Calculated properties

With r2SCAN+D3(BJ)-ATM, we obtain for YSeS (P1) a mixing energy relative to YS2 and YSe2 in the C2/m structure of 22.75 meV/atom.